SrPdPt3Ag (R3m) was studied in DFT (PBEsol), where its cell volume per atom equals 18.0 A^3/atom.

BaSrGe (F4̄3m, No. 216) was studied in DFT (PBEsol), where its cell volume per atom equals 39.0 A^3/atom.

NaInSnF6 (P312) (+0.5% biaxial strain in the (0001) plane) was studied in DFT (PBEsol), where its cell volume per atom equals 18.1 A^3/atom.

Within DFT (PBEsol), Ba2AlNbO6 (Fm-3m) (+1.2% uniaxial strain along [111]) is found to have a cell volume per atom of 12.6 A^3/atom.